Simulation summary

Crystal	Symmetry	Case	Functional	Remark	⁵⁹Co Fermi contact coupling constant [MHz]	Axial part (A_∥ − A_iso)/2 of the ⁵⁹Co hyperfine coupling [MHz]
ordered Hf0.5Zr0.5O2	Pc	cobalt substituting for hafnium, polar orthorhombic phase, Hf and Zr in alternate (001) planes, charge -3, spin 1, about C1 symmetry, nucleus: Co with 3 O at 2.02 to 2.09 Å, part of the defect and with the most spin	HSE	transition-metal guests' couplings missed their lab check; the orbital term is left out, and may be large	-224	25.2